Simulation summary

[DFT (PBEsol)] tetragonal B2C2Y [No. 140], tantalum substituting for yttrium, on 1 of 8 sublattice sites: energy of substitution = 3.62 eV
[HSEsol] cubic SnTi3 [No. 221]: D(E) averaged from about 0.4 eV below to about 0.4 eV above E_F = 0.883 states/eV per atom
[vdW-DF2] tetragonal Al5Ni3PtRu [No. 99], (110) surface, 4.2 Å thin film: calculated band gap = 0.00 eV
[r2SCAN meta-GGA] fergusonite NbO4Y [No. 15], arsenic substituting for niobium, on 1 of 4 sublattice sites: energy of substitution = 5.17 eV